Simulation summary

Calculations on the tetragonal BaMgAsF(100) surface (No. 129) (6.5 Å thin film) with GW (G₀W₀@r2SCAN) yield a theoretical band gap of 2.48 eV.

Calculations on CaScZnGa (F-43m) with PET-OMat-S (machine-learned potential) yield an atomic volume of 21.5 Å3/atom.

Calculations on a (010) film of Pt5In (about 8 Å thick ({110} on the underlying cubic axes), with Rh for the outermost Pt) with PBEsol yield a nearest-neighbor distance averaged over all atoms of 2.643 Å, a z_max − z_min of the atomic positions of 6.707 Å and a distance from a substituted site to the nearest host atom in the film of 2.627 Å.

Calculations on Ru2CoNi3Al6 (P3m1) with HSE06 yield a near-Fermi-level density of states (DOS, window half-width ≈ 0.4 eV) of 0.362 states/eV per atom.